Computed values

With hybrid DFT (HSE06), we obtain for a Mg–H defect pair (Mg_{B}–H_{i}) in hexagonal BN (at the measured lattice, charge -1, spin 1/2, about Cs symmetry, nucleus: N with 3 B at 1.45 to 1.51 Å and 1 Mg at 2.25 Å, 1.51 Å from the atom with the most spin) (remark: this charge is never the stable one; the sign means little, as η is near 1) a quadrupolar coupling constant CQ for nitrogen-14 of -0.55 MHz and an EFG asymmetry (Vxx − Vyy)/Vzz of 0.92.
With r2SCAN on HSE06 geometries, we obtain for Au on Ga's site in wurtzite GaN (P63mc) (charge 0, spin 1, about Cs symmetry, nucleus: N with 3 Ga at 1.93 to 1.95 Å and 1 Au at 2.20 Å, 2.2 Å from the atom with the most spin, mean of 2 alike) (remark: the ground state is unsure) a quadrupolar coupling constant CQ for nitrogen-14 of 2.47 MHz and a net spin within the atom's Voronoi cell of 0.391 electrons.
With r2SCAN on HSE06 geometries, we obtain for a B–Ca defect pair (B_{Al}–Ca_{Al}) in w-AlN (charge +1, spin 1, about C1 symmetry, nucleus: N with 3 Al at 1.90 to 1.92 Å and 1 Ca at 2.25 Å, 3.15 Å from the atom with the most spin) a quadrupolar coupling constant CQ for nitrogen-14 of 4.67 MHz and a net spin within the atom's Voronoi cell of 0.685 electrons.
With r2SCAN on HSE06 geometries, we obtain for B on Si's site next to Si on N's site in beta-Si3N4 (P63/m) (charge +1, spin 1/2, on the N site with 3 Si at a mean 1.73 Å, about C1 symmetry, nucleus: N with 1 B at 1.51 Å and 2 Si at 1.74 to 1.75 Å, 2.78 Å from the atom with the most spin) a quadrupolar coupling constant CQ for nitrogen-14 of -1.82 MHz and a net spin within the atom's Voronoi cell of 0.124 electrons.